Computed values

r2SCAN gives Ag$_3$Al in Pm$\bar{3}$m a modulus of elasticity in shear of 24 GPa and a tensile modulus of 67 GPa.

r2SCAN gives Ni$_2$Ta in I4/mmm a modulus of elasticity in shear of 86 GPa and a tensile modulus of 231 GPa.

r2SCAN predicts that cadmium tin diphosphide chalcopyrite has a modulus of elasticity in shear of 32 GPa and a tensile modulus of 81 GPa.

r2SCAN gives tetragonal thallium indium selenide in I4/mcm a modulus of elasticity in shear of 14 GPa and a tensile modulus of 36 GPa.